{"formula": "diamond-cubic Ge", "sg": "Fd-3m", "case": "B on Ge's site next to S on Ge's site, at the measured lattice, charge 0, spin 1/2, about Cs symmetry, nucleus: Ge with 4 Ge at 2.42 to 2.44 Å, 2.42 Å from the atom with the most spin", "xc": "PBEsol on HSE06 geometries", "site spin magnetisation (Voronoi-cell integration) [electrons]": 0.035}
{"formula": "2H-aluminum nitride", "case": "complex of a substitutional zirconium impurity at the aluminum site and a substitutional scandium impurity at the aluminum site, charge 0, spin 1/2, about C1 symmetry, nucleus: Sc with 4 N at 2.05 to 2.10 Å, part of the defect, 3.02 Å from the atom with the most spin", "xc": "PBEsol on HSE06 geometries", "site spin magnetisation (Voronoi-cell integration) [electrons]": 0.275}
{"formula": "HfO2", "sg": "Pca21", "case": "Ti on Hf's site next to interstitial H, charge 0, spin 1/2, about C1 symmetry, nucleus: Hf with 7 O at 2.04 to 2.23 Å, 3.32 Å from the atom with the most spin", "xc": "DFT-HSE06", "remark": "the electron may be partly the host's own", "site spin magnetisation (Voronoi-cell integration) [electrons]": 0.002, "d-orbital spin population in the atom's PAW sphere [electrons]": 0.001}
{"formula": "rutile titania", "case": "complex of a substitutional fluorine impurity at the oxygen site and a substitutional aluminum impurity at the titanium site, charge +1, spin 1/2, about C1 symmetry, nucleus: F with 1 Al at 1.92 Å and 2 Ti at 2.16 to 2.21 Å, part of the defect, 2.78 Å from the atom with the most spin", "xc": "r2SCAN on HSE06 geometries", "site spin magnetisation (Voronoi-cell integration) [electrons]": -0.001}
{"formula": "monoclinic zirconium dioxide", "sg": "P21/c, monoclinic", "case": "complex of a substitutional tantalum impurity at the zirconium site and a substitutional aluminum impurity at the zirconium site, charge -1, spin 1/2, about C1 symmetry, nucleus: Ta with 7 O at 2.02 to 2.23 Å, part of the defect and with the most spin", "xc": "DFT-HSE06", "site spin magnetisation (Voronoi-cell integration) [electrons]": 0.602, "atomic s spin population ρ_s (PAW sphere) [electrons]": 0.072, "p-orbital spin population in the atom's PAW sphere [electrons]": 0.002, "d-orbital spin population in the atom's PAW sphere [electrons]": 0.589, "N_f↑ − N_f↓ in the atom's PAW sphere [electrons]": 0.001}
{"formula": "hexagonal lanthana", "case": "substitutional yttrium impurity at the lanthanum site, charge +1, spin 1/2, about C1 symmetry, nucleus: La with 7 O at 2.32 to 2.78 Å, 2.78 Å from the atom with the most spin", "xc": "PBEsol on HSE06 geometries", "site spin magnetisation (Voronoi-cell integration) [electrons]": -0.004}
{"formula": "4H-silicon carbide", "case": "complex of an interstitial fluorine atom and antisite silicon on the carbon sublattice, 4H polytype, charge 0, spin 1/2, on the hexagonal site of C, about Cs symmetry, nucleus: F with 4 Si at 1.90 to 2.07 Å, part of the defect, 1.9 Å from the atom with the most spin", "xc": "r2SCAN on HSE06 geometries", "remark": "this charge is never the stable one", "site spin magnetisation (Voronoi-cell integration) [electrons]": 0.074}
{"formula": "HfZrO4", "sg": "Pc", "case": "F on O's site next to W on Hf's site, polar orthorhombic phase, Hf and Zr in alternate (001) planes, charge -1, spin 1, on the O site with 2 Hf and 1 Zr at a mean 2.11 Å, about C1 symmetry, nucleus: F with 1 Zr at 2.29 Å, 1 Hf at 2.30 Å, 1 W at 2.32 Å and 2 O at 2.52 to 2.58 Å, part of the defect, 2.32 Å from the atom with the most spin", "xc": "DFT-HSE06", "site spin magnetisation (Voronoi-cell integration) [electrons]": 0.044, "atomic s spin population ρ_s (PAW sphere) [electrons]": 0.001, "p-orbital spin population in the atom's PAW sphere [electrons]": 0.004}
{"formula": "cubic yttria", "sg": "Ia-3, cubic", "case": "complex of the oxygen vacancy and a substitutional fluorine impurity at the oxygen site, charge 0, spin 1/2, about C1 symmetry, nucleus: Y with 6 O at 2.24 to 2.36 Å, 3.76 Å from the atom with the most spin", "xc": "DFT-HSE06", "site spin magnetisation (Voronoi-cell integration) [electrons]": 0.097, "atomic s spin population ρ_s (PAW sphere) [electrons]": 0.003, "p-orbital spin population in the atom's PAW sphere [electrons]": 0.015, "d-orbital spin population in the atom's PAW sphere [electrons]": 0.047, "N_f↑ − N_f↓ in the atom's PAW sphere [electrons]": 0.003}
{"formula": "diamond cubic Si", "sg": "Fd-3m", "case": "In on Si's site next to interstitial Ni, charge 0, spin 1/2, about Cs symmetry, nucleus: Si with 3 Si at 2.33 to 2.35 Å, 1 Ni at 2.35 Å and 1 In at 2.68 Å, 2.35 Å from the atom with the most spin, mean of 2 alike", "xc": "PBEsol on HSE06 geometries", "site spin magnetisation (Voronoi-cell integration) [electrons]": 0.085}
{"formula": "alpha-quartz silicon dioxide", "sg": "P3221, trigonal", "case": "complex of an interstitial sodium atom and a substitutional carbon impurity at the silicon site, charge 0, spin 1/2, about C1 symmetry, nucleus: C with 3 O at 1.32 to 1.38 Å, part of the defect and with the most spin", "xc": "r2SCAN on HSE06 geometries", "site spin magnetisation (Voronoi-cell integration) [electrons]": 0.678}
{"formula": "rutile stannic oxide", "sg": "P42/mnm, tetragonal", "case": "complex of a substitutional indium impurity at the tin site and a substitutional indium impurity at the tin site, charge -1, spin 1/2, about Cs symmetry, nucleus: Sn with 6 O at 2.05 to 2.08 Å, 4.76 Å from the atom with the most spin, mean of 2 alike", "xc": "PBEsol on HSE06 geometries", "site spin magnetisation (Voronoi-cell integration) [electrons]": 0.000}
{"formula": "zinc blende gallium(III) arsenide", "sg": "F-43m, cubic", "case": "complex of the arsenic vacancy and antisite gallium on the arsenic sublattice, charge 0, spin 1/2, about C1 symmetry, nucleus: Ga with 4 Ga at 2.41 to 2.58 Å, part of the defect and with the most spin", "xc": "PBEsol on HSE06 geometries", "site spin magnetisation (Voronoi-cell integration) [electrons]": 0.191}
{"formula": "β-silicon nitride", "sg": "P63/m, hexagonal", "case": "substitutional vanadium impurity at the silicon site, charge -1, spin 1, about Cs symmetry, nucleus: Si with 4 N at 1.68 to 1.75 Å, 2.95 Å from the atom with the most spin", "xc": "r2SCAN on HSE06 geometries", "site spin magnetisation (Voronoi-cell integration) [electrons]": 0.005}
{"formula": "zinc blende boron nitride", "case": "substitutional vanadium impurity at the boron site, charge +1, spin 1/2, about D2d symmetry, nucleus: V with 4 N at 1.79 Å, part of the defect and with the most spin", "xc": "DD-PBE0 on HSE06 geometries", "site spin magnetisation (Voronoi-cell integration) [electrons]": 0.937}
{"formula": "tetragonal SrTiO3", "sg": "I4/mcm", "case": "Cr on Ti's site, charge -1, spin 3/2, about C1 symmetry, nucleus: Ti with 6 O at 1.91 to 2.02 Å, 3.88 Å from the atom with the most spin, mean of 3 alike", "xc": "DD-PBE0 on HSE06 geometries", "remark": "some of the distortion may be the host's own; its structure isn't quite that of the measured centre", "site spin magnetisation (Voronoi-cell integration) [electrons]": 0.013}
{"formula": "zircon-type hafnium orthosilicate", "case": "complex of a substitutional phosphorus impurity at the silicon site and a substitutional boron impurity at the silicon site, charge +1, spin 1/2, about Cs symmetry, nucleus: Si with 4 O at 1.62 to 1.63 Å, 3.22 Å from the atom with the most spin", "xc": "PBEsol on HSE06 geometries", "site spin magnetisation (Voronoi-cell integration) [electrons]": -0.001}
{"formula": "ZrSiO4", "sg": "I41/amd", "case": "F on O's site next to P on Si's site, charge +1, spin 1/2, about Cs symmetry, nucleus: P with 3 O at 1.54 Å, part of the defect and with the most spin", "xc": "DD-PBE0 on HSE06 geometries", "remark": "this charge is never the stable one", "site spin magnetisation (Voronoi-cell integration) [electrons]": 0.500}
{"formula": "Si2N2O (disilicon dinitride oxide)", "sg": "Cmc21, orthorhombic", "case": "substitutional manganese impurity at the silicon site, charge -1, spin 2, about C1 symmetry, nucleus: Si with 1 O at 1.64 Å and 3 N at 1.68 to 1.74 Å, 3.16 Å from the atom with the most spin", "xc": "r2SCAN on HSE06 geometries", "site spin magnetisation (Voronoi-cell integration) [electrons]": 0.011}
{"formula": "MgO", "sg": "Fm-3m", "case": "Al on Mg's site next to Ti on Mg's site, charge 0, spin 3/2, about C2v symmetry, nucleus: Ti with 6 O at 2.23 to 2.24 Å, part of the defect and with the most spin", "xc": "DD-PBE0 on HSE06 geometries", "site spin magnetisation (Voronoi-cell integration) [electrons]": 2.270}
{"formula": "beta-gallium(III) oxide", "sg": "C2/m, monoclinic", "case": "complex of a substitutional silicon impurity at the gallium site and a substitutional magnesium impurity at the gallium site, charge +1, spin 1/2, on the Ga site with 4 O at a mean 1.84 Å and the Ga site with 6 O at a mean 2.00 Å, about C1 symmetry, nucleus: Ga with 4 O at 1.83 to 1.87 Å, 4.36 Å from the atom with the most spin", "xc": "r2SCAN on HSE06 geometries", "site spin magnetisation (Voronoi-cell integration) [electrons]": 0.001}
{"formula": "wurtzite GaN", "sg": "P63mc", "case": "Ca on Ga's site next to Mn on Ga's site, charge 0, spin 3/2, about Cs symmetry, nucleus: Mn with 4 N at 1.77 to 1.93 Å, part of the defect and with the most spin", "xc": "DFT-HSE06", "site spin magnetisation (Voronoi-cell integration) [electrons]": 3.028, "atomic s spin population ρ_s (PAW sphere) [electrons]": 0.020, "p-orbital spin population in the atom's PAW sphere [electrons]": 0.029, "d-orbital spin population in the atom's PAW sphere [electrons]": 2.926}
{"formula": "diamond (carbon)", "case": "rhenium on a lattice site, charge +1, spin 1, about Td symmetry, nucleus: Re with 12 C at 1.85 to 2.59 Å, part of the defect and with the most spin", "xc": "PBEsol on HSE06 geometries", "site spin magnetisation (Voronoi-cell integration) [electrons]": 1.338}
{"formula": "zinc blende gallium(III) phosphide", "case": "complex of a substitutional silicon impurity at the gallium site and a substitutional oxygen impurity at the phosphorus site, charge -1, spin 1/2, about C1 symmetry, nucleus: Si with 1 O at 1.60 Å and 3 P at 2.26 to 2.36 Å, part of the defect, 3.74 Å from the atom with the most spin", "xc": "r2SCAN on HSE06 geometries", "remark": "this charge is never the stable one", "site spin magnetisation (Voronoi-cell integration) [electrons]": 0.006}